Computed values

When the ligand transfer F* + Hacac → acac* + HF, which hands acac to a top Hf atom (originally bonded to 5 F and 1 O) on a-HfO2 with 6.7 F/nm² (periodic surface cell, 1.19 nm² in area) is calculated with RPBE//r2SCAN+rVV10 (remark: not checked against measurements; one patch of a glass that a learned potential made; the surface is metastable, as it has a lower form), the adsorption energy of the unreacted molecule (negative = exothermic) is -0.56 eV, the E(adsorbed products) − E(separated reactants) is 0.06 eV and the reaction energy from the separated reactants to the separated products, in the surface's lowest form found is 0.15 eV. When the reaction PH2C(CH3)3(g) → PHC(CH3)3* + H* (dissociative adsorption) at neighbouring atoms of two dimers in one row (bare Si and bare Si) on clean Si(001)-2×1 (2.36 nm² cell) is calculated with HSE06-D3(BJ)//r2SCAN+rVV10 (remark: not checked against measurements), the precursor-state adsorption energy before reaction (negative = bound) is -2.02 eV. When the reaction O-SiH(NMe2)2* + O3 → O-Si(NMe2)2(OOOH)* (oxidant's insertion; following O-H* + SiH(NMe2)3 → O-SiH(NMe2)2* + HNMe2; the grafted Si is bonded to one O of the surface) on SiO2(101) surface (α-cristobalite) bearing 4.9 OH/nm² as single silanols (slab model with a 1.63 nm² lateral cell) is calculated with r2SCAN+rVV10 (remark: not checked against measurements), the precursor-state adsorption energy before reaction (negative = bound) is -0.65 eV, the E_rxn (product vs. separated reactants) is -3.82 eV and the reaction energy ΔE, separated reactants → product, at the most favorable site found is -3.89 eV. When the etch step (*N)2(*NH)Si(CF3) + HCl(g) → (*N)2(*NH)SiCl + CHF3(g) (HCl replacing CF3) on β-Si3N4(0001) with 6.0 × 10¹⁴ NH2/cm² and 6.0 × 10¹⁴ NH/cm² (simulation box with 1.50 nm² in-plane area) is calculated with HSE06-D3(BJ)//r2SCAN+rVV10 with a ωB97M-V cluster correction (remark: not checked against measurements), the adsorption energy of the pre-reaction complex (negative if exothermic) is -0.21 eV, the energy of the separated products relative to the separated reactants is -1.30 eV, the final-state energy relative to the separated reactants (products still adsorbed) is -1.62 eV and the desorption energy of the gas-phase product is 0.33 eV. We ran ωB97M-V//r2SCAN+rVV10 on the reaction H2(g) + Cl* → H* + HCl(g) (exchange with a surface group; the two bonds swap partners) at a surface Ge atom on (2×1) phase of Cl-covered Ge(001) (slab model with a 2.56 nm² lateral cell) (remark: not checked against measurements) and found that its precursor-state adsorption energy before reaction (negative = bound) is -0.04 eV, its overall reaction energy, from separated reactants to separated products is 0.45 eV, its reaction energy excluding product desorption (separated reactants to adsorbed products) is 0.31 eV and its product desorption energy is 0.14 eV. When the etch step (*Si)SiCl3 + Cl(g) → *Si• + SiCl4(g) (Cl• breaking the last Si-Si back bond; once the site has reacted with 2 Cl2) on Si0.5Ge0.5(100)-2×1 capped with one Cl per dimer atom (periodic surface cell, 1.22 nm² in area) is calculated with HSE06-D3(BJ)//r2SCAN+rVV10 with a ωB97M-V cluster correction (remark: not checked against measurements; includes the strain of a crowded layer; one random arrangement of the alloy; without the halogen atom's spin-orbit coupling), the adsorption energy of the unreacted molecule (negative = exothermic) is -0.29 eV. When the ligand transfer F* + AlCl(CH3)2 → Cl* + AlF(CH3)2, which hands Cl to a top Zr atom (originally bonded to 5 F and 3 O) on fluorinated (-111) surface of monoclinic ZrO2 with 18.0 F atoms per nm² (periodic surface cell, 1.33 nm² in area) is calculated with ωB97M-V//r2SCAN+rVV10 (remark: not checked against measurements; the starting site has a lower form; the surface is metastable, as it has a lower form), the adsorption energy of the unreacted molecule (negative = exothermic) is -1.49 eV, the E(adsorbed products) − E(separated reactants) is -1.45 eV and the reaction energy from the separated reactants to the separated products, in the surface's lowest form found is 0.18 eV. We ran r2SCAN+rVV10 on the reaction SiMe3(NMe2) → SiMe3* + NMe2* (dissociative adsorption) on bare GaAs(110) (1.35 nm² cell) (remark: not checked against measurements) and found that its precursor-state adsorption energy before reaction (negative = bound) is -1.06 eV and its E_rxn (product vs. separated reactants) is -0.58 eV. When the etch step HBr(g) → Br (on 1 Ti) + H (on 1 O) (HBr splitting its H-Br bond, starting over Ti and O) on hydroxylated anatase TiO2(001) with 4.7 terminal OH/nm² (periodic surface cell, 1.28 nm² in area) is calculated with r2SCAN+rVV10 (remark: not checked against measurements), the adsorption energy of the unreacted molecule (negative = exothermic) is -0.29 eV and the product energy with respect to the separated reactants is -0.54 eV. When the reaction BH3(g) → BH2* + H* (dissociative adsorption; BH2 goes to the Sn atom and H to the Si atom) at the two atoms of one dimer (bare Si and bare Sn) on 2×1-reconstructed clean Si(001) (slab model with a 2.36 nm² lateral cell) is calculated with RPBE//r2SCAN+rVV10 (remark: not checked against measurements), the precursor-state adsorption energy before reaction (negative = bound) is -1.16 eV and the E_rxn (product vs. separated reactants) is -1.08 eV. When the reaction O-HfCl3* + H2O → O-HfCl2(OH)* + HCl (co-reactant's ligand exchange; following O-H* + HfCl4 → O-HfCl3* + HCl; the grafted Hf is bonded to two O and one OH of the surface) on amorphous Ta2O5 with 4.7 OH per nm² (1.27 nm² cell) is calculated with RPBE//r2SCAN+rVV10 (remark: not checked against measurements; one patch of a glass that a learned potential made), the precursor-state adsorption energy before reaction (negative = bound) is -0.38 eV and the E_rxn at the most stable site found (separated products vs. separated reactants) is -0.08 eV. We ran HSE06-D3(BJ)//r2SCAN+rVV10 on the reaction Si2H6(g) + H* → SiH3* + SiH4(g) (exchange with a surface group; the molecule's Si atom gives one of its own H atoms to the leaving group, and takes the surface's) at a surface Si atom on H-passivated Si(001)-(2×1) with one P atom immediately below the reaction site (slab model with a 2.36 nm² lateral cell) (remark: not checked against measurements; its electronic state is in doubt) and found that its precursor-state adsorption energy before reaction (negative = bound) is -0.52 eV, its overall reaction energy, from separated reactants to separated products is -0.37 eV, its reaction energy excluding product desorption (separated reactants to adsorbed products) is -0.61 eV and its product desorption energy is 0.24 eV. When the reaction C3H8(g) → CH(CH3)2* + H* (dissociative adsorption; CH(CH3)2 goes to the Si atom and H to the C atom) at an atom of a step's edge and a top atom bonded to it (bare C and bare Si) on otherwise H-terminated 4H-SiC(0001) with bilayer steps (slab model with a 2.62 nm² lateral cell) is calculated with r2SCAN+rVV10 (remark: not checked against measurements), the precursor-state adsorption energy before reaction (negative = bound) is -0.42 eV and the E_rxn (product vs. separated reactants) is -2.71 eV. When the reaction OH* + EtSH → SEt* + H2O (surface group's replacement) on hydroxylated bixbyite In2O3(111), with 3.4 bridging OH per nm² (1.78 nm² cell) is calculated with RPBE//r2SCAN+rVV10 (remark: not checked against measurements), the precursor-state adsorption energy before reaction (negative = bound) is 0.14 eV, the overall reaction energy, from separated reactants to separated products is -0.29 eV, the reaction energy excluding product desorption (separated reactants to adsorbed products) is -0.66 eV and the product desorption energy is 0.37 eV.